When Ba4Au3 (space group R-3m) is calculated with PBEsol+SOC, the DOS within ~0.2 eV of EF is 0.831 states/eV per atom.
We ran PET-OMAD-S (machine-learned potential) on neutral Te on the S site (site 3 of 7) in ordered TaWS3.5Te0.5 (space group P3m1) (vs. pure elements, 36 atoms/cell) (remark: doubtful: it includes the strain energy of another functional's geometry) and found that its ΔEf is 1.06 eV.
We ran HISS on the (100) surface of GdFe2B2 (space group I4/mmm) (7.2 Å film) and found that its magnetic moment per atom is 2.20 Bohr magnetons per atom.
When the (010) surface of KNaC2 (space group Pnma) (13.6 Å film) is calculated with N12-SX, the calculated E_gap is 4.42 eV.
We ran vdW-DF2 on Hf substituting for Lu in LuAuAl (space group P31m) (1 in 9) (remark: doubtful: it includes the strain energy of another functional's geometry) and found that its energy of substitution is 0.93 eV.
We ran r2SCAN on the (11-20) ordered Mg0.5Cd0.25Zn0.25O surface (space group P3m1) (6.7 Å slab) and found that its surface formation energy is 1.15 J/m².
We ran MACE-MPA-0+D3(BJ) (machine-learned potential) on the (100) ordered Cd0.4Zn0.6S0.8Se0.2 surface (space group Imm2) (5.9 Å slab) and found that its surface formation energy is 0.61 J/m².
We ran HSE06@PBE on the (001) rutile HfO2 surface (8.0 Å slab) and found that its calculated smallest direct gap is 4.821 eV. In experiments on bulk HfO2 (phase not stated), the smallest direct gap is 5.9 eV.
We ran HSE06 on the (110) W5Mo surface (space group P4/mmm) (6.7 Å slab) (remark: doubtful) and found that its DOS within ~0.2 eV of EF is 0.671 states/eV per atom.
We ran PBEsol on Pd-site Pt (site 1 of 4) in Pd13Al9 (space group P-3m1) (1 in every 26 substituted) and found that its energy of substitution is -0.04 eV.
We ran r2SCAN on the (100) surface of Zr2TaGe2 (space group P4/mbm) (3.5 Å film) and found that its workfunction is 3.95 eV.
We ran r2SCAN on HfTaCN (space group R-3m) and found that its a-axis lattice constant is 3.184 Å, its unit-cell parameter c is 31.18 Å, its density ρ is 14.03 g/cm^3, its ⟨dNN⟩ is 2.237 Å and its minimum nearest-neighbour distance is 2.220 Å.
When a 2D sheet of ordered W0.5Mo0.5Te2 (space group Cmm2) (2-layer slab) is calculated with MS1, the VBM depth below vacuum is 4.87 eV.
We ran DSH on Ba2LaNbO6 (space group R-3) and found that its calculated widest DOS gap near the Fermi level EF is 5.561 eV and its calculated HOMO-LUMO gap is 5.561 eV.
When WRu12 (space group Im-3) is calculated with PBEsol, the formation enthalpy is 0.28 eV per atom.
When LaY2Pd9 (space group P4/mmm) is calculated with r2SCAN, the a-axis lattice constant is 4.134 Å and the unit-cell parameter c is 12.37 Å.
When a 2D sheet of CoTeMoO6 (space group P2_12_12) (1-layer slab) is calculated with r2SCAN (remark: not the ground state), the E_vac − E_CBM is 4.82 eV.
We ran r2SCAN on Cu5In (space group P-62m) and found that its DOS within ~0.4 eV of EF is 0.270 states/eV per atom.
We ran r2SCAN+rVV10 on the (100) CoPt2Ni surface (space group I4/mmm) (5.7 Å slab) (remark: doubtful: it includes the strain energy of another functional's geometry) and found that its surface formation energy is 2.57 J/m².
We ran optB88-vdW on the (11-20) PdCu2Sn2 surface (space group P-6m2) (8.8 Å slab) and found that its workfunction is 4.54 eV.
We ran MS-B86bl on P substituting for Te (site 4 of 4) in HgZn7S4Te4 (space group P3m1) (1 in 12) (remark: doubtful) and found that its net spin magnetic moment per cell is 0.311 Bohr magnetons and its maximum site-projected spin moment is 0.051 Bohr magnetons.
We ran PBEsol on the (110) surface of GdPdBi (space group F-43m) (11.8 Å film) and found that its workfunction is 3.68 eV.
When a 2D sheet of ZrGeSeTe3 (space group Cmc2_1) (1-layer slab) is calculated with LDA, the E_vac − E_CBM is 4.16 eV.
We ran GAM on the (10-10) YSc3Ni4 surface (space group R-3m) (5.1 Å slab) (remark: doubtful: it includes the strain energy of another functional's geometry) and found that its surface formation energy is 1.68 J/m².
We ran PBEsol on the (110) Pd4P surface (space group I4_1/a) (5.4 Å slab) and found that its DOS within ~0.2 eV of EF is 0.467 states/eV per atom.
When Cl-site F (site 4 of 4) in W2NCl8 (space group P-1) (1 in every 24 substituted) is calculated with LDA (remark: doubtful: it includes the strain energy of another functional's geometry), the energy of substitution is -1.83 eV.
When FeCoPt5Ni3 (space group Cm) is calculated with OFR2, the calculated E_gap is 0.00 eV.
We ran HSE06 on neutral Hf on the Ga site (12-fold site) in Hf3Co2Ga4 (space group P3) (vs. pure elements, 27 atoms/cell) (remark: doubtful: it includes the strain energy of another functional's geometry) and found that its ΔEf is 1.20 eV.
We ran TASK on a (11-20) film of BeZnS2 (about 7 Å thick ({110} on the underlying cubic axes), with Se for the outermost S) and found that its E_vac − E_CBM is 2.21 eV.
We ran rVV10 on a 2D sheet of In2ZrI6 (space group R-3) (4-layer slab) and found that its cleaving energy is 0.29 J/m².
We ran LDA on a neutral Al monovacancy in Cu4Al3 (space group R-3) (supercell of 28 atoms) and found that its DOS within ~0.4 eV of EF is 0.209 states/eV per atom.
When a neutral Br vacancy (next to 3 Ca) in a sheet of Ca2MnBr6 (27-atom cell) is calculated with r2SCAN+rVV10, the calculated widest DOS gap near the Fermi level EF is 2.882 eV and the calculated HOMO-LUMO gap is 0.123 eV.